Computed values

Q: What does LDA give for IrCu2Al (space group R3m, no. 160) (remark: doubtful: it includes the strain energy of another functional's geometry)?
A: The formation energy is -0.22 eV atom⁻¹.